ordered Ra2SrSe2.5S0.5 in C2/m by PET-MAD-S 1.6+D3(BJ) (machine-learned potential) -> average volume per atom 35.6 Å³ per atom
MgHgSe2 in I-42d, -1% uniaxial strain along [001] by r2SCAN meta-GGA -> average volume per atom 27.8 Å³ per atom
2H-GaSb by r2SCAN meta-GGA -> average volume per atom 28.8 Å³ per atom
BiSc3In2N6 in P3m1 by rev-vdW-DF2 -> average volume per atom 12.7 Å³ per atom